We ran r²SCAN+rVV10 with HSE06 band edges on a Mg2Ge(111)/Ge(111) junction and found that its valence band offset Ev(Mg2Ge) − Ev(Ge) is -0.459 eV and its conduction band offset Ec(Mg2Ge) − Ec(Ge) is -0.708 eV. We ran r²SCAN+rVV10 with HSE06 band edges on a MgBr2(0001)/Bi2Te3(0001) junction and found that its valence band offset Ev(MgBr2) − Ev(Bi2Te3) is -2.52 eV and its conduction band offset Ec(MgBr2) − Ec(Bi2Te3) is 2.68 eV. We ran r²SCAN+rVV10 with HSE06 band edges on a NaF(100)/AgInTe2(001) junction and found that its valence band offset Ev(NaF) − Ev(AgInTe2) is -3.07 eV and its conduction band offset Ec(NaF) − Ec(AgInTe2) is 4.97 eV. When a Rb2O(110)/Ca3BiN(110) junction is calculated with r²SCAN+rVV10 with HSE06 band edges, the valence band offset Ev(Rb2O) − Ev(Ca3BiN) is -2.74 eV and the conduction band offset Ec(Rb2O) − Ec(Ca3BiN) is -0.701 eV. When a LiF(100)/Sr2Sn(001) junction is calculated with r²SCAN+rVV10 with HSE06 band edges, the valence band offset Ev(LiF) − Ev(Sr2Sn) is -7.99 eV and the conduction band offset Ec(LiF) − Ec(Sr2Sn) is 3.33 eV. When a SiO2(101) (P41212)/Ta2O5(100) junction is calculated with r²SCAN+rVV10 with HSE06 band edges, the valence band offset Ev(SiO2) − Ev(Ta2O5) is -0.495 eV and the conduction band offset Ec(SiO2) − Ec(Ta2O5) is 2.37 eV. As measured, the interface of SiO2 with Ta2O5 has a conduction band offset of 3.1 eV (in size, film). When a WO3(001)/Cu2WS4(001) junction is calculated with r²SCAN+rVV10 with HSE06 band edges, the valence band offset Ev(WO3) − Ev(Cu2WS4) is -1.99 eV and the conduction band offset Ec(WO3) − Ec(Cu2WS4) is -2.63 eV. When a 6H SiC(0001)B/ScCl3(0001) junction is calculated with r²SCAN+rVV10 with HSE06 band edges, the valence band offset Ev(SiC) − Ev(ScCl3) is 3.06 eV and the conduction band offset Ec(SiC) − Ec(ScCl3) is 0.822 eV. We ran r²SCAN+rVV10 with HSE06 band edges on a Ge2Sb2Te5(0001)/AlSb(111)B junction and found that its valence band offset Ev(Ge2Sb2Te5) − Ev(AlSb) is -0.250 eV and its conduction band offset Ec(Ge2Sb2Te5) − Ec(AlSb) is -1.47 eV. When P42/mnm MgF2(110) on R-3m RbLaO2(0001) is calculated with r²SCAN+rVV10 with HSE06 band edges, the valence band offset Ev(MgF2) − Ev(RbLaO2) is -8.40 eV and the conduction band offset Ec(MgF2) − Ec(RbLaO2) is -3.51 eV. We ran r²SCAN+rVV10 with HSE06 band edges on a ZnGa2O4(100)/InGaO3(11-20) junction, lattice match 2 and found that its valence band offset Ev(ZnGa2O4) − Ev(InGaO3) is -0.433 eV and its conduction band offset Ec(ZnGa2O4) − Ec(InGaO3) is 0.689 eV. When a SiO2(101) (I-42d)/Si(111) junction is calculated with r²SCAN+rVV10 with HSE06 band edges, the valence band offset Ev(SiO2) − Ev(Si) is -4.17 eV and the conduction band offset Ec(SiO2) − Ec(Si) is 2.54 eV. Experimentally, the interface of Si with SiO2 (amorphous) has a conduction band offset of 3.1 eV (in size). Experimentally, the interface of SiO2 with Si (amorphous) has a valence band offset of 4.9 eV (Si's edge is the higher, film, hole barrier from silicon into the oxide). We ran r²SCAN+rVV10 with HSE06 band edges on P41212 SiO2(101) on P-3m1 SnS2(0001) and found that its valence band offset Ev(SiO2) − Ev(SnS2) is -2.22 eV and its conduction band offset Ec(SiO2) − Ec(SnS2) is 3.05 eV. We ran r²SCAN+rVV10 with HSE06 band edges on an AlN(11-20)/CuBS2(101) junction and found that its valence band offset Ev(AlN) − Ev(CuBS2) is -1.66 eV and its conduction band offset Ec(AlN) − Ec(CuBS2) is 1.25 eV. We ran r²SCAN+rVV10 with HSE06 band edges on a BaMg2As2(0001)/ZnO(11-20) junction and found that its valence band offset Ev(BaMg2As2) − Ev(ZnO) is 1.73 eV and its conduction band offset Ec(BaMg2As2) − Ec(ZnO) is 0.778 eV. When a SiO2(100) (P41212)/Sc2O3(110) junction is calculated with r²SCAN+rVV10 with HSE06 band edges, the valence band offset Ev(SiO2) − Ev(Sc2O3) is -0.887 eV and the conduction band offset Ec(SiO2) − Ec(Sc2O3) is 0.983 eV.